Calculated properties

compound & space group & case & theory & net spin magnetisation per cell [Bohr magnetons] & maximum spin magnetic moment on a single atom [Bohr magnetons] \\
\hline
Ba$_{2}$Hf$_{7}$O$_{16}$ & #148 & V$_{Hf}^{×}$ center (6-fold site), 25-atom host supercell & PBEsol & 4 & 0.441 \\